First-principles data

Calculations on Sc2FeIn4Sn2 (I4/mmm) with r2SCAN yield a density of states within about 0.2 eV of the Fermi level of 0.406 states/eV per atom, a shear modulus (Hill average) of 25.37 GPa, a Young's modulus (Hill average) of 68.43 GPa, an elastic constant C11 of 123.7 GPa, an elastic constant C12 of 33.76 GPa and an elastic constant C13 of 59.40 GPa.
With PET-OMat-S (machine-learned potential), we obtain for BaCd2Pd (Cmcm) a bulk modulus of 32 GPa.
Calculations on WSe3O12 (C2) (ε_[001] = +2%, uniaxial) with HSE06 yield a volume of 10 Å³/atom.
With PBEsol, we obtain for Sr2Co2CuO5 (Amm2) (remark: doubtful) a volume of 13 Å³/atom.
Calculations on Ag7In (Fmmm) (lattice fixed to that of Ag7Al) with r2SCAN yield a calculated band gap of 0.0 eV.
Calculations on Na2SrCaMg2Si2N6 (C2) with PBEsol yield a volume of 13 Å³/atom.
Calculations on HfSc2Pt2Ag3 (Amm2) (at 10 GPa) with HSE06 yield a calculated band gap of 0.0 eV.
With SevenNet-l3i5 (machine-learned potential), we obtain for DyIrInGa4 (P4/mmm) (remark: without LO-TO splitting) a highest zone-center phonon of 209 cm-1.
With TASK, we obtain for NbMnGaC (P-6m2) a density of states within about 0.2 eV of the Fermi level of 0.404 states/eV per atom, a spin polarisation near the Fermi level of 4.16 % and a largest spin moment on one atom of 2.911 μB.
Calculations on Ba2MgS2Br2 (I4/mmm) (+1.2% biaxial strain parallel to (001)) with LDA yield a volume of 28 Å³/atom.
With r2SCAN, we obtain for SrCu (Pm-3m) a longitudinal speed of sound in a polycrystal of 3.409 km/s, a transverse speed of sound in a polycrystal of 1.905 km/s and an elastic Debye temperature of 212.2 K.
Calculations on Fe4IrMnSi2 (P-4m2) with PBEsol yield a volume of 11 Å³/atom.
With r2SCAN, we obtain for thortveitite-type Y2Si2O7 (at 3 GPa) an electron effective mass of 0.55 m_e.
With DD-PBE0, we obtain for CsSrCO3F (P-6m2) (-3% biaxial strain parallel to (11-20)) a calculated smallest direct gap of 8.218 eV.
With r2SCAN, we obtain for TiAlMo12 (P2/m) (at 6 GPa) a lattice constant a of 6.829 Å, a lattice constant b of 4.407 Å, a lattice constant c of 7.634 Å, a density of 9.555 g/cm³, a mean distance to the nearest neighbour of 2.654 Å and a shortest distance from Mo to its first shell of neighbours of 2.633 Å.
Calculations on Zr2CoSi2 (C2/m) with OFR2 yield a density of states within about 0.2 eV of the Fermi level of 0.709 states/eV per atom.
With PBE+U, we obtain for GdRh5Ga (R-3) a magnetic moment of 1.0 μB/atom.
With rev-vdW-DF2, we obtain for GeSi2C3 (P3m1) a volume of 12 Å³/atom.
With GAM, we obtain for Co2Pb3 (P-3m1) (remark: doubtful: it relaxed to a cell whose proportions differ from the given one's by over 8%) a magnetic moment of 0.5 μB/atom.
With r2SCAN, we obtain for Zr4PtSi4 (C2/m) a density of states within about 0.2 eV of the Fermi level of 0.502 states/eV per atom.
Measurements on CsCN (Pm-3m) find a formation enthalpy of -27 kcal/mol (298 K). Calculations on CsCN (R3m) with LDA yield a formation energy of -0.3 eV/atom.
Calculations on Li4Sn2S5O (Cm) with PBEsol yield a volume of 20 Å³/atom.
Calculations on WSi2 (Pnma) ((001) biaxial strain, ε_∥ = +1.6%, ε_⊥ = 0) with HSE06 yield a density of states within about 0.4 eV of the Fermi level of 0.068 states/eV per atom, an energy relative to the unstrained cell of 11.18 meV/atom and a mean in-plane stress, positive in tension of 7.703 GPa.
Calculations on Pb4Se5S (C2/m) with r2SCAN-L yield a density of states within about 0.2 eV of the Fermi level of 0.358 states/eV per atom.
Calculations on Mo2W5 (R-3m) with PET-MAD-S 1.6 (machine-learned potential) yield a volume of 16 Å³/atom.
With r2SCAN+rVV10, we obtain for GeC (P63/mmc) (-3.6% [0001] uniaxial strain, lateral dimensions fixed) a mean distance to the nearest neighbour of 1.856 Å, a shortest distance from C to its first shell of neighbours of 1.856 Å and a longest distance from C to its first shell of neighbours of 1.856 Å.
With PET-OMat-S (machine-learned potential), we obtain for Ti2IrRhCo2Al2 (P-4m2) a formation energy of -0.8 eV/atom.
With PBEsol, we obtain for YZn2In (Cmcm) a formation energy of -0.4 eV/atom.
Calculations on Nb3CoNi2Si3 (P3m1) with PBEsol yield a formation energy of -0.2 eV/atom.
Calculations on Ni5AlSe2 (I4/mmm) ((001) biaxial strain, ε_∥ = +2.25%, ε_⊥ = 0) with rev-vdW-DF2 yield a reflectance at 589 nm of 59.61 %, a refractive index at 589 nm of 2.649, an extinction coefficient at 589 nm of 3.595, a refractive index at 193 nm of 1.721 and an extinction coefficient at 193 nm of 1.590.
Calculations on Te2I (C2/m) with rev-vdW-DF2 yield a shear modulus (Hill average) of 8.13 GPa, a Young's modulus (Hill average) of 21.34 GPa and a Poisson's ratio (Hill average) of 0.313.
Experimentally, SrIn2O4 (tunnel structure, Pnma) has a band gap of 3.6 eV. Calculations on SrIn2O4 (C2/m) with evGW0@r2SCAN yield a calculated band gap of 2.5 eV.